1. In3GaS4 [Cmmm]: PET-MAD-S 1.6 (machine-learned potential) lowest ω_opt(Γ) (< 0 if imaginary) -145.5 cm-1
2. ordered HfS0.5Se1.5, 2D sheet, under an in-plane biaxial strain of +1.5%: CHGNet 0.3.0 (machine-learned potential) lowest ω_opt(Γ) (< 0 if imaginary) 21.83 cm-1
3. ordered Mg0.5Zn2.5Sb2 [P-42m]: PET-OMat-S (machine-learned potential) lowest ω_opt(Γ) (< 0 if imaginary) -40.29 cm-1
4. NaKGeF6 [F-43m], under biaxial strain of -1% in the (001) plane: DFT (PBE) (remark: doubtful) lowest ω_opt(Γ) (< 0 if imaginary) -27.55 cm-1
5. Ti2Nb2CN3 [Pmmm]: PET-OMAD-S (machine-learned potential) lowest ω_opt(Γ) (< 0 if imaginary) 141.8 cm-1
6. antiperovskite AlSc3C [Pm-3m]: DFT (PBE) lowest ω_opt(Γ) (< 0 if imaginary) 183.8 cm-1
7. CdZnSSe [P3m1], -2.4% uniaxial strain along [0001], other dimensions held: Stillinger-Weber (force field) lowest ω_opt(Γ) (< 0 if imaginary) 94.32 cm-1
8. ordered CuS0.5Se0.5 [P-6m2]: r²SCAN+rVV10 lowest ω_opt(Γ) (< 0 if imaginary) 92.18 cm-1
9. ordered YSc2.5In0.5N4 [P4/mmm]: DFT (PBEsol) lowest ω_opt(Γ) (< 0 if imaginary) 40.95 cm-1
10. hexagonal La2O3 [P-3m1], -1.5% biaxial strain in the (0001) plane: revPBE lowest ω_opt(Γ) (< 0 if imaginary) 93.64 cm-1, one-third of the trace of the high-frequency dielectric tensor 4.710, direction-averaged n(0) 2.170, refractive index difference n_e − n_o -0.052 [experiment: unstrained La2O3 (P-3m1): electronic permittivity 4 (from refractive index squared), refractive index 2.03 (at 589 nm)]
11. BeSeO4 [I-4]: DFT (PBEsol) lowest ω_opt(Γ) (< 0 if imaginary) 166.9 cm-1, one-third of the trace of the high-frequency dielectric tensor 2.793, direction-averaged n(0) 1.671, refractive index difference n_e − n_o 0.028 [experiment: BeSeO4 (phase not stated): refractive index 1.542 (at 589 nm, only one index listed)]
12. PbTiTe3 (lead titanium telluride) [Amm2]: MACE-MPA-0 (machine-learned potential) (remark: doubtful: it relaxed to a cell whose proportions differ from the given one's by over 8%) lowest ω_opt(Γ) (< 0 if imaginary) -41.83 cm-1
13. zinc-blende GaAs [F-43m], +2% uniaxial strain along [111]: DFT (PBEsol) lowest ω_opt(Γ) (< 0 if imaginary) 254.2 cm-1
14. Li3Ag intermetallic [Fm-3m], under biaxial strain of +1.6% in the (001) plane: MACE-MPA-0 (machine-learned potential) lowest ω_opt(Γ) (< 0 if imaginary) 147.3 cm-1
15. ordered InSe0.75S0.25 [P3m1]: PBE+D3(BJ) lowest ω_opt(Γ) (< 0 if imaginary) 18.03 cm-1
16. SiCu3 [Pm-3m]: DFT (PBE) lowest ω_opt(Γ) (< 0 if imaginary) 130.3 cm-1
17. PbLi2NP [P4/mmm]: PET-OMAD-S (machine-learned potential) lowest ω_opt(Γ) (< 0 if imaginary) -107.2 cm-1
18. L12 Ag3Mg, under biaxial strain of +1% in the (001) plane: EAM (force field) lowest ω_opt(Γ) (< 0 if imaginary) 97.47 cm-1
19. Mg3PAs [Pmm2]: PET-OMat-S (machine-learned potential) lowest ω_opt(Γ) (< 0 if imaginary) 101.3 cm-1
20. C-type lutetium pyrosilicate: PET-OMat-S+D3(BJ) (machine-learned potential) lowest ω_opt(Γ) (< 0 if imaginary) 91.76 cm-1
21. TaNbC2 [P-6]: PET-MAD-S 1.6 (machine-learned potential) lowest ω_opt(Γ) (< 0 if imaginary) 131.3 cm-1
22. InGaO3 [R32], -2.25% biaxial strain in the (10-10) plane: DFT (PBE) lowest ω_opt(Γ) (< 0 if imaginary) 126.0 cm-1, one-third of the trace of the high-frequency dielectric tensor 4.839, direction-averaged n(0) 2.200
23. InGaAlAs3 (indium gallium aluminum arsenide) [P3m1]: GFN1-xTB (tight binding) lowest ω_opt(Γ) (< 0 if imaginary) 13.85 cm-1
24. ZrSiC2 [P63mc]: PET-OMat-S (machine-learned potential) lowest ω_opt(Γ) (< 0 if imaginary) 62.37 cm-1
25. ScSbSeTe2, sheet, +2.4% biaxial strain in its plane: DFT (PBEsol) lowest ω_opt(Γ) (< 0 if imaginary) 46.75 cm-1
26. BiCuSCl2 [Cmcm], -3% uniaxial strain parallel to [010]: MACE-MPA-0 (machine-learned potential) lowest ω_opt(Γ) (< 0 if imaginary) -46.55 cm-1
27. PbLaAlO4 [I4mm]: SevenNet-0 (machine-learned potential) lowest ω_opt(Γ) (< 0 if imaginary) 34.87 cm-1
28. 1T-niobium diselenide, under biaxial strain of -3% in the (0001) plane: optB88-vdW lowest ω_opt(Γ) (< 0 if imaginary) 146.1 cm-1
29. bismuth telluride, 2D sheet: PET-OMat-S (machine-learned potential) lowest ω_opt(Γ) (< 0 if imaginary) 33.34 cm-1
30. ordered Na0.5Li0.5VO2 [P-3m1]: PET-MAD-S 1.6 (machine-learned potential) lowest ω_opt(Γ) (< 0 if imaginary) 98.60 cm-1
31. AlB2-type niobium diboride, under biaxial strain of +1.2% in the (0001) plane: PET-OMAD-S (machine-learned potential) lowest ω_opt(Γ) (< 0 if imaginary) 410.4 cm-1
32. VFeNi6 intermetallic [Fm-3m]: PET-OMat-S (machine-learned potential) lowest ω_opt(Γ) (< 0 if imaginary) 124.3 cm-1